First-principles data

| Compound | Space group | Method | Result |
|---|---|---|---|
| LiYb$_2$Pt$_2$ | Immm | DFT-r2SCAN | volume 20 Å^3/atom |
| RbLiZnO2 | I-4m2 | DFT-r2SCAN | energy above the hull (EAH) 0.0 meV/atom; cohesive energy E$_c$ 3.58 eV per atom; theoretical density 4.51 g/cm³ |
| BaAmCl$_6$ | R-3 | DFT-HSE06 | calculated VBM–CBM gap 1.8 eV |
| CaPt$_2$Al$_2$ | P4/nmm | DFT-r2SCAN | density of states at the Fermi energy 0.48 per eV per atom |